Computed values

When ordered CuNbSe1.5S0.5 (P212121, #19) is calculated with r2SCAN+rVV10, the E_f is -0.79 eV atom⁻¹.
We ran r2SCAN on Ge5Pt7Sb2Ti6 (P1, #1) and found that its density is 9.91 g/cc, its energy relative to competing phases is 95 meV/atom, its cohesive energy of the solid is 5.45 eV atom⁻¹ and its total DOS at the Fermi energy is 0.44 per eV per atom.
We ran r2SCAN on the CdO13Sn5Zr(20-3) surface (C2/m, #12) and found that its surface formation energy is 1.27 J/m^2.
When the AlCuLi(110) surface (Imma, #74) is calculated with r2SCAN, the surface formation energy is 1.14 J/m^2.